Calculations on an added F atom (bonded to 2 Hf at 2.13 to 2.17 Å with an angle of 101°; 1.2 Å into the amorphous HfO2 from the interface) at an O vacancy with added F (charge +1; 1.2 Å into the amorphous HfO2 from the interface) in a stack of amorphous HfO2 on amorphous SiO2 with hybrid DFT (HSE06) (remark: one small model of the interface; includes a wider rearrangement of the stack) yield a fluorine partial atomic charge (IAO scheme, ground state) of -0.51 e.

Calculations on an added F atom (bonded to 2 W at 2.09 to 2.14 Å with an angle of 96°; 2.0 Å into the monolayer WSe2 from the interface) at a Se vacancy with added 2 F (charge -2; 1.2 Å into the monolayer WSe2 from the interface) in a stack of amorphous HfO2 on monolayer WSe2 with HSE06 on HSE06+D3(BJ) geometries (remark: one small model of the interface) yield a fluorine partial atomic charge (IAO scheme, ground state) of -0.50 e.